Within r²SCAN+SOC, V$_{2}$Ru$_{5}$Ir (space group Amm2) is found to have a density of states within about 0.4 eV of the Fermi level of 1.089 states/eV per atom.

Within r²SCAN+SOC, keithconnite (Pd$_{20}$Te$_{7}$) is found to have a density of states within about 0.4 eV of the Fermi level of 0.435 states/eV per atom.

Within N12, ZrTiAs$_{2}$Se$_{2}$ (space group Imm2) is found to have a density of states within about 0.4 eV of the Fermi level of 0.242 states/eV per atom.

Within r²SCAN+SOC, Ti$_{2}$PdAl$_{8}$ (space group P4/mmm) is found to have a density of states within about 0.4 eV of the Fermi level of 0.451 states/eV per atom.

Lithium substituting for zinc (next to 1 Ge and 4 Zn) in Sr$_{2}$Zn$_{5}$Ge$_{3}$ (space group Cmm2) (1 in every 15 substituted) was studied in optB86b-vdW, where its density of states within about 0.4 eV of the Fermi level equals 0.270 states/eV per atom.

RuCo2AlC (space group P4/mmm) was studied in PBEsol, where its density of states within about 0.4 eV of the Fermi level equals 0.670 states/eV per atom, its spin polarisation near the Fermi level equals -14.97 % and its largest spin moment on one atom equals 0.409 μB.

Within PBEsol, tungsten substituting for scandium in ScHf$_{4}$Zn$_{5}$ (space group P4/mmm) (1 in every 4 substituted) is found to have a density of states within about 0.4 eV of the Fermi level of 0.516 states/eV per atom.

Within r²SCAN, sulfur substituting for nitrogen (next to 3 Hf and 3 Zr) in Hf$_{3}$ZrC$_{3}$N (space group Cm) (1 in every 6 substituted) is found to have a density of states within about 0.4 eV of the Fermi level of 0.165 states/eV per atom.

Within LDA, ruthenium substituting for iridium (next to 6 Ir, 4 Mg and 4 Zr) in MgZr$_{2}$Ir$_{3}$ (space group P4/mmm) (1 in every 12 substituted) is found to have a density of states within about 0.4 eV of the Fermi level of 0.503 states/eV per atom.

La5Sb3 (space group P63/mcm) was studied in WC, where its density of states within about 0.4 eV of the Fermi level equals 1.026 states/eV per atom.

A neutral C vacancy in TiZrCN (space group R3m) (28-atom cell) was studied in r²SCAN, where its density of states within about 0.4 eV of the Fermi level equals 0.304 states/eV per atom.

Cobalt substituting for iron in ScFeSi (space group P4/nmm) (1 in every 8 substituted) was studied in PBEsol, where its density of states within about 0.4 eV of the Fermi level equals 0.837 states/eV per atom.

NbRu2Al (space group Fm-3m) was studied in SCAN, where its density of states within about 0.4 eV of the Fermi level equals 0.061 states/eV per atom.

Cadmium substituting for calcium in SrCa$_{2}$Zn$_{2}$ (space group P4/mbm) (with 6.25% cadmium) was studied in HSE06, where its density of states within about 0.4 eV of the Fermi level equals 0.606 states/eV per atom.

Within PBEsol, Tl substituting for Al in AuAl (space group Pnma) (6.25% Tl) is found to have a density of states within about 0.4 eV of the Fermi level of 0.247 states/eV per atom.

Within r²SCAN+SOC, cadmium substituting for gold in Ba$_{2}$AuZn$_{3}$ (space group Fmmm) (1 in every 4 substituted) is found to have a density of states within about 0.4 eV of the Fermi level of 0.705 states/eV per atom.

Within PBEsol, neutral interstitial yttrium in CaLa$_{9}$Y$_{2}$ (space group P4/mmm) (24-site supercell) is found to have a density of states within about 0.4 eV of the Fermi level of 1.309 states/eV per atom.

Aluminum substituting for silicon in CaZn$_{2}$Si$_{2}$ (space group I4/mmm) (1 in every 10 substituted) was studied in r²SCAN+SOC, where its density of states within about 0.4 eV of the Fermi level equals 0.174 states/eV per atom.

Si7C3 (space group I-4m2) was studied in r²SCAN, where its density of states within about 0.4 eV of the Fermi level equals 0.108 states/eV per atom.

Antimony substituting for selenium (site 4 of 7) in Mo$_{3}$VSe$_{7}$Te (space group P3m1) (1 in every 21 substituted) was studied in rVV10, where its density of states within about 0.4 eV of the Fermi level equals 0.332 states/eV per atom, its spin polarisation near the Fermi level equals 2.23 %, its net spin moment of the cell equals 2.893 μB and its largest spin moment on one atom equals 0.870 μB.

Y substituting for Sr (12-fold site) in Sr2Mg5Si3 (space group Cmm2) (1 in 6) was studied in rMS-RPBEl, where its density of states within about 0.4 eV of the Fermi level equals 0.297 states/eV per atom.

Within r²SCAN, gallium substituting for zinc in ScCo$_{2}$ZnGe$_{2}$ (space group P$\bar{3}$m1) (1 in every 6 substituted) is found to have a density of states within about 0.4 eV of the Fermi level of 0.617 states/eV per atom.

RuCo$_{2}$PtSi$_{2}$ (space group P4mm) was studied in r²SCAN, where its density of states within about 0.4 eV of the Fermi level equals 0.602 states/eV per atom, its spin polarisation near the Fermi level equals -9.92 % and its largest spin moment on one atom equals 1.013 μB.

The neutral copper vacancy (next to 4 Ag, 6 Cu and 2 Ni) in NiAgCu$_{6}$ (space group Pm) (32-site supercell) was studied in PBEsol, where its density of states within about 0.4 eV of the Fermi level equals 0.472 states/eV per atom.

Within r²SCAN, Hf$_{4}$NiGe$_{4}$ (space group C2/m) is found to have a density of states within about 0.4 eV of the Fermi level of 0.420 states/eV per atom.

Within r²SCAN+SOC, cobalt substituting for nickel in YbNi$_{2}$Si$_{2}$ (space group I4/mmm) (1 in every 10 substituted) (remark: doubtful) is found to have a density of states within about 0.4 eV of the Fermi level of 2.273 states/eV per atom.

Within r²SCAN, vanadium substituting for aluminum in Pt$_{3}$Al (space group I4/mcm) (1 in every 8 substituted) is found to have a density of states within about 0.4 eV of the Fermi level of 0.510 states/eV per atom.

Neutral antisite vanadium on the platinum sublattice (site 1 of 4) in VFe$_{2}$Pt$_{9}$ (space group P4/mmm) (48-site supercell) was studied in PBEsol (remark: doubtful), where its density of states within about 0.4 eV of the Fermi level equals 1.065 states/eV per atom, its spin polarisation near the Fermi level equals -26.86 %, its net spin moment of the cell equals 36.12 μB and its largest spin moment on one atom equals 3.318 μB.

Within r²SCAN, nitrogen substituting for carbon in WMo$_{2}$C$_{3}$ (space group P$\bar{6}$2m) (1 in every 18 substituted) is found to have a density of states within about 0.4 eV of the Fermi level of 0.164 states/eV per atom.

Cadmium substituting for gold in Au$_{2}$Pd$_{3}$Sn$_{2}$ (space group C2/m) (1 in every 8 substituted) was studied in r²SCAN+SOC, where its density of states within about 0.4 eV of the Fermi level equals 0.351 states/eV per atom.

Within PBEsol, SrIrIn$_{4}$ (space group Pmma) is found to have a density of states within about 0.4 eV of the Fermi level of 0.292 states/eV per atom.

Within r²SCAN, CaPd$_{3}$Au$_{2}$ (space group P6/mmm) is found to have a density of states within about 0.4 eV of the Fermi level of 0.513 states/eV per atom.